Within vdW-DF3-opt2, BaCaZn2Ge2 in P-3m1 (remark: doubtful: it includes the strain energy of another functional's geometry) is found to have a formation energy per atom of -0.58 eV per atom.

Within HSE06, monoclinic KRbAuBr$_{3}$I in Pm is found to have a formation energy per atom of -1.15 eV per atom.